DFT results

a hydrogen-like model (on r2SCAN+rVV10's band mass) gives N on C's site in Sr2C3 [C2/m] (remark: a hydrogen-like estimate) a dopant donor ionisation energy from the conduction-band edge of 0.02 eV and a trap depth of the deepest defect level, relative to the nearest band edge of 0.02 eV.
DFT-r2SCAN predicts that ordered Ta1.5Nb0.5Ni(311) surface [Fd-3m] (ISPIN = 1) has a surface energy per unit area of 2.50 J/m^2.
DFT-PBEsol predicts that Ba6Sr4La2Cu3O6N6 [Immm] has a cell volume per atom of 19.0 Å³/atom.
DFT-r2SCAN gives HfAs2O7 [P-1] an E_f of -2.07 eV atom⁻¹.
r2SCAN+rVV10 predicts that Ba2Th2SbAs3(0001) surface [R-3m] has a surface energy per unit area of 0.99 J/m^2.
Experimentally, YAlO3 (Pnma) has a density of 5.37 g/cm³ (298 K, Ce-activated). DFT-r2SCAN gives YAlO3 [P63cm] a mass density of 4.67 g/cm3, a formation energy ΔEcp relative to the most competing phases of 97 meV/atom and a cohesive energy per atom of 6.79 eV atom⁻¹.
DFT-r2SCAN gives Pb2IrO4 [Pbam] a largest local moment of 0.32 Bohr magnetons, a Js of 0.00 T, a magnitude of the spin polarization at the Fermi level of 0.00 % and a min(E_non-FM) − EFM of -11 meV per magnetic atom.
DFT-r2SCAN predicts that Zr13Hg6N8 [R-3m] has a mass density of 9.48 g/cm3, a formation energy ΔEcp relative to the most competing phases of 25 meV/atom, a cohesive energy per atom of 5.52 eV atom⁻¹ and a density of states at the Fermi energy of 0.43 per eV per atom.
derived from HSE06, and from the study of self-trapping (r2SCAN+rVV10, with the carrier's self-interaction removed), with any spin-orbit correction predicts that GaNbSi22O48 [P1] has a calculated separation of the self-trapped hole level from the CBM (any SOC correction included in the gap) of 3.32 eV.
DFT-r2SCAN gives Zr16N17 [R-3m] a cell volume per atom of 12.5 Å³/atom.
r2SCAN+rVV10 predicts that Sc3Zr6GaGe7Te [Pmmn] has a magnetic moment of 0.00 μ_B/atom.
DFT-r2SCAN gives HgZnBe2Te4(110) surface [I-4] a surface energy per unit area of 0.31 J/m^2.